LiNPb (P6$_{3}$mc, #186) was studied in SevenNet-l3i5 (machine-learned potential), where its V/N equals 17.8 Å³/atom.
Pd$_{5}$Ti$_{3}$ (P4/mmm, #123) (+1.6% biaxial strain in the (110) plane) was studied in GGA-PBEsol, where its N(E) within ~0.2 eV of E$_{F}$ equals 0.709 states/eV per atom, its energy difference ΔE with respect to the unstrained lattice equals 7.793 meV/atom and its mean in-plane normal stress in the tension-positive convention equals 4.916 GPa.
Within HSE06 hybrid DFT, GaInNa$_{2}$Te$_{4}$ (I$\bar{4}$2m, #121) is found to have a calculated energy gap of 1.24 eV.
3R-NbS$_{2}$ (R3m, #160) (+1% biaxial strain in the (0001) plane, other dimensions held) was studied in GFN1-xTB (tight binding) (remark: doubtful: it relaxed to a cell whose proportions differ from the given one's by over 8%), where its N(E) within ~0.2 eV of E$_{F}$ equals 1.464 states/eV per atom, its average v$_{F}$ equals 1.109 10⁵ m/s, its energy difference ΔE with respect to the unstrained lattice equals 1.931 meV/atom and its mean in-plane normal stress in the tension-positive convention equals 1.397 GPa.
Within GGA-PBEsol, Cd$_{2}$Hg$_{3}$MgTe$_{6}$ (P3m1, #156) is found to have a frequency of the lowest Γ-point optical mode (negative values denote imaginary frequencies) of 14.67 cm^-1, an orientation-averaged phonon thermal conductivity at 300 K of 1.555 W m-1 K-1, a phonon thermal conductivity perpendicular to the c-axis at 300 K of 1.792 W m-1 K-1 and a mean κ$_{lat}$ of the monoisotopic crystal at T = 300 K of 1.564 W m-1 K-1.
Within WC, N$_{2}$SnY$_{2}$ (I4/mmm, #139) is found to have a N(E) within ~0.2 eV of E$_{F}$ of 0.158 states/eV per atom.
Ba$_{2}$GeRh$_{2}$Si$_{5}$ (Amm2, #38) was studied in HSE06 hybrid DFT, where its N(E) within ~0.4 eV of E$_{F}$ equals 0.323 states/eV per atom, its maximum phonon frequency at Γ (simulation cell) equals 351.8 cm^-1 and its excess enthalpy over a mechanical mixture of I4mm BaRhGe$_{3}$ and I4mm BaRhSi$_{3}$ equals -9.288 meV/atom.
KLaRbS$_{3}$TeY (Pm, #6) was studied in evGW@r²SCAN, where its calculated energy gap equals 3.62 eV.
Within r2SCAN meta-GGA, stannite Ag$_{2}$CdGeSe$_{4}$ (remark: doubtful) is found to have an orientation-averaged phonon thermal conductivity at 300 K of 0.553 W m-1 K-1 and a mean κ$_{lat}$ of the monoisotopic crystal at T = 300 K of 0.556 W m-1 K-1.
Within DD-PBE0, InGa2P2Sb (Imm2) (-2.25% uniaxial strain along [010], other dimensions held) is found to have a calculated energy gap of 0.71 eV.
Within vdW-DF-cx, AlAu$_{3}$Zr$_{2}$ (P4/mmm, #123) is found to have a calculated energy gap of 0.00 eV.
Within ωB97X, HgO$_{4}$W (I4$_{1}$/a, #88) is found to have a calculated direct gap E$_{g}$,dir of 8.651 eV.